{"formula": "hexagonal Ti6HfAl intermetallic", "sg": "P-6m2", "xc": "PBEsol", "density of states within about 0.2 eV of the Fermi level [states/eV per atom]": 0.902}
{"formula": "orthorhombic PbGeO3", "sg": "Pmmn", "xc": "r2SCANh", "calculated band gap [eV]": 3.64, "measured": "PbGeO3 (phase not stated): optical gap 3.94 eV (powder, nanostructure, flower-like microstructures of nanorods 100-300 nm wide, optical absorption edge)"}